Crystal & Symmetry & System & Functional & Result \\
\hline
ZrVNbN$_{3}$ & #156 & at the lattice parameters of ZrTiNbN$_{3}$ & r2SCAN & mean distance to the nearest neighbour 2.186 Å; mean distance from the V site to its 6 nearest neighbours 2.139 Å \\
BaPd$_{2}$Sn & #166 & at the lattice parameters of BaRh$_{2}$Sn & r2SCAN & mean distance to the nearest neighbour 2.840 Å; mean distance from the Pd site to its 6 nearest neighbours 2.757 Å \\
Hf2ZrAl3 & Cmmm & on the lattice of Hf2ZrIn3 & r2SCAN & mean distance to the nearest neighbour 3.098 Å; mean distance from the Al site to its 12 nearest neighbours 3.123 Å \\
Cs$_{2}$PdH$_{4}$ & #136 & uniaxial [001] strain of +3.6%, laterally clamped & r2SCAN & mean distance to the nearest neighbour 2.084 Å; shortest distance from H to its first shell of neighbours 1.649 Å; longest distance from H to its first shell of neighbours 1.651 Å \\
GaBAs$_{2}$ & #156 & +2.4% (0001) biaxial strain, out-of-plane dimension fixed & r2SCAN & mean distance to the nearest neighbour 2.212 Å; shortest distance from B to its first shell of neighbours 2.098 Å; longest distance from B to its first shell of neighbours 2.273 Å \\
Ti$_{2}$InC MAX phase & - & uniaxial [0001] strain of -2.25%, laterally clamped & r2SCAN & mean distance to the nearest neighbour 2.329 Å; shortest distance from Ti to its first shell of neighbours 2.116 Å; longest distance from Ti to its first shell of neighbours 2.116 Å \\
ordered In$_{0.4}$Ga$_{0.2}$Al$_{0.4}$P & #119 & +2.25% [110]/[001] shear strain & r2SCAN & mean distance to the nearest neighbour 2.406 Å; shortest distance from Ga to its first shell of neighbours 2.377 Å; longest distance from Ga to its first shell of neighbours 2.394 Å \\
ordered In$_{0.5}$Ga$_{0.5}$S$_{0.5}$Se$_{0.5}$ & #186 & +0.75% [1$\bar{1}$00]/[0001] shear strain & HSE06+D3 & mean distance to the nearest neighbour 2.491 Å; shortest distance from Se to its first shell of neighbours 2.587 Å; longest distance from Se to its first shell of neighbours 2.588 Å \\
MgGa$_{2}$Se$_{3}$Te & #1 & uniaxial [010] strain of +1.5%, laterally clamped & r2SCAN & mean distance to the nearest neighbour 2.482 Å; shortest distance from Se to its first shell of neighbours 2.430 Å; longest distance from Se to its first shell of neighbours 2.610 Å \\
In$_{3}$NAsSb & #156 & uniaxial [1$\bar{1}$00] strain of +1%, laterally clamped & r2SCAN & mean distance to the nearest neighbour 2.450 Å; shortest distance from In to its first shell of neighbours 2.164 Å; longest distance from In to its first shell of neighbours 2.746 Å \\
CrB$_{2}$ & #166 & at the lattice parameters of MoB$_{2}$ & r2SCAN & mean distance to the nearest neighbour 1.932 Å; mean distance from the Cr site to its 10 nearest neighbours 2.337 Å \\
BaLaCd$_{2}$Zn$_{2}$ & #164 & at the lattice parameters of BaLaAu$_{2}$Zn$_{2}$ & r2SCAN & mean distance to the nearest neighbour 2.906 Å; mean distance from the Cd site to its 3 nearest neighbours 2.676 Å \\
ZrNb2C2 & R-3m & on the lattice of TaNb2C2 & r2SCAN & mean distance to the nearest neighbour 2.182 Å; mean distance from the Zr site to its 6 nearest neighbours 2.302 Å \\
YNiB$_{2}$ & #38 & at the lattice parameters of YNiC$_{2}$ & r2SCAN & mean distance to the nearest neighbour 1.903 Å; mean distance from the B site to its first shell of neighbours 1.563 Å \\
Ga$_{2}$FeAsS$_{3}$ & #8 & at the lattice parameters of Ga$_{2}$AlAsS$_{3}$ & r2SCAN & mean distance to the nearest neighbour 2.274 Å; mean distance from the Fe site to its 4 nearest neighbours 2.332 Å \\
YZnPO & #166 & +6.75% [1$\bar{1}$00]/[11$\bar{2}$0] shear strain & HSE06 & mean distance to the nearest neighbour 2.294 Å; shortest distance from P to its first shell of neighbours 2.353 Å; longest distance from P to its first shell of neighbours 2.559 Å \\
NbIrCo & P63/mmc & +3.6% uniaxial strain along [11-20], other dimensions held & r2SCAN & mean distance to the nearest neighbour 2.529 Å; shortest distance from Co to its first shell of neighbours 2.458 Å; longest distance from Co to its first shell of neighbours 2.853 Å \\
RbCuTe & #187 & at the lattice parameters of KCuTe & r2SCAN & mean distance to the nearest neighbour 2.908 Å; mean distance from the Rb site to its 12 nearest neighbours 3.607 Å \\
Ti5Ga & Cmmm & +3% uniaxial strain along [001], other dimensions held & r2SCAN & mean distance to the nearest neighbour 2.865 Å; shortest distance from Ti to its first shell of neighbours 2.856 Å; longest distance from Ti to its first shell of neighbours 2.929 Å \\
RbI$_{2}$ & #12 & at the lattice parameters of CsI$_{2}$ & PBEsol & mean distance to the nearest neighbour 3.252 Å; mean distance from the Rb site to its 9 nearest neighbours 3.957 Å \\
NaNbF$_{6}$ & #225 & at the lattice parameters of InNbF$_{6}$ & HSE06 & mean distance to the nearest neighbour 2.018 Å; mean distance from the Na site to its 6 nearest neighbours 2.806 Å \\
SrAsH & R3m & on the lattice of SrPH & r2SCAN & mean distance to the nearest neighbour 1.924 Å; mean distance from the As site to its first shell of neighbours 1.540 Å \\
SrAg$_{4}$Sb$_{2}$ & #166 & uniaxial [11$\bar{2}$0] strain of +3%, laterally clamped & r2SCAN & mean distance to the nearest neighbour 2.907 Å; shortest distance from Sr to its first shell of neighbours 3.393 Å; longest distance from Sr to its first shell of neighbours 3.824 Å \\
RbHgAlF$_{6}$ & #149 & at the lattice parameters of RbHgGaF$_{6}$ & HSE06 & mean distance to the nearest neighbour 2.004 Å; mean distance from the Al site to its 6 nearest neighbours 1.827 Å \\
Pd$_{2}$Fe$_{7}$ & #162 & at the lattice parameters of Co$_{2}$Fe$_{7}$ & r2SCAN & mean distance to the nearest neighbour 2.382 Å \\
ordered GaP$_{0.2}$As$_{0.2}$Sb$_{0.6}$ & #160 & uniaxial [11$\bar{2}$0] strain of +1.5%, laterally clamped & r2SCAN & mean distance to the nearest neighbour 2.513 Å; shortest distance from Ga to its first shell of neighbours 2.365 Å; longest distance from Ga to its first shell of neighbours 2.669 Å \\
Cu4ZrS4 & I-42m & +1.6% biaxial strain in the (110) plane, other dimensions held & r2SCAN & mean distance to the nearest neighbour 2.355 Å; shortest distance from Zr to its first shell of neighbours 2.412 Å; longest distance from Zr to its first shell of neighbours 2.421 Å \\
Ag$_{3}$Mg$_{2}$BiO$_{6}$ & #12 & at the lattice parameters of Na$_{3}$Mg$_{2}$BiO$_{6}$ & r2SCAN & mean distance to the nearest neighbour 2.166 Å; mean distance from the Ag site to its 6 nearest neighbours 2.445 Å \\
Sr$_{3}$PbSe$_{4}$ & #123 & +1% (001) biaxial strain, out-of-plane dimension fixed & r2SCAN & mean distance to the nearest neighbour 3.121 Å; shortest distance from Sr to its first shell of neighbours 3.105 Å; longest distance from Sr to its first shell of neighbours 3.157 Å \\
ScInS$_{2}$ & #160 & -3.6% (0001) biaxial strain, out-of-plane dimension fixed & HSE06 & mean distance to the nearest neighbour 2.680 Å; shortest distance from S to its first shell of neighbours 2.548 Å; longest distance from S to its first shell of neighbours 2.551 Å \\
Al$_{6}$P$_{3}$SbAs$_{2}$ & #8 & at the lattice parameters of Ga$_{6}$P$_{3}$SbAs$_{2}$ & r2SCAN & mean distance to the nearest neighbour 2.405 Å; mean distance from the Al site to its 4 nearest neighbours 2.443 Å \\
Cr$_{3}$WSb$_{8}$ & #89 & -3.6% (110) biaxial strain, out-of-plane dimension fixed & r2SCAN & mean distance to the nearest neighbour 2.811 Å; shortest distance from Cr to its first shell of neighbours 2.777 Å; longest distance from Cr to its first shell of neighbours 2.909 Å \\